Simulation summary

A thin film exposing the (100) face of TiGeSb (about 7 Å thick, with Bi for the outermost Sb) was studied in rSCAN, where its DOS within ~0.2 eV of E_F equals 0.703 states/eV per atom.

A C_P center in In3P2As in P-3m1 (1 in 8) was studied in PBEsol, where its substitutional energy equals 3.45 eV.

Bi2Te3 in R-3m was studied in r²SCAN+rVV10, where its theoretical min. direct gap equals 0.444 eV. In experiments on it, the smallest direct gap is 0.18 eV.

Within GFN1-xTB (tight binding), CuPt-ordered In0.5Al0.5P is found to have an average volume per atom of 23.8 Å³ per atom.